We ran HSE06 on the point defect W(Zr) in monoclinic ZrO2 (lowest-energy structure taken separately for each charge) (remark: not checked against measurements) and found that its ΔV_rel (q = +1, EF = EV) is -4.7 Å³ and its relaxation volume at charge +1, Fermi level at the bottom of the conduction band is -5.3 Å³.
We ran r²SCAN (VASP) on S on C's site at the intrinsic stacking fault on (111) in SiC (F-43m) (q = 0) (remark: the charge may not stay on the guest) and found that its relaxation volume far from the fault is 9.1 Å³.
We ran r2SCAN on the W(Hf)–V(O) complex in monoclinic HfO2 (P2_1/c) (lowest-energy structure taken separately for each charge) (remark: not checked against measurements) and found that its ΔV_rel (q = -1, EF = EV) is 0.9 Å³ and its relaxation volume at charge -1, Fermi level at the bottom of the conduction band is 0.0 Å³.
When off-center F on Nb's site in Al3Nb (I4/mmm) (D0₂₂ phase) is calculated with r2SCAN, the relaxation volume in a 256-site supercell is 3.0 Å³, the shortest defect–Al distance is 1.94 Å and the displacement of the F defect atom from its site center is 1.41 Å.